First-principles data

crystal & space group & system & functional & magnetic transition temperature from a fit to HSE06 energies of spin configurations [K] \\
\hline
CrKO₇V₂ & P2/c & transition: either & HSE06 fit to orders, Monte Carlo & 8.0 \\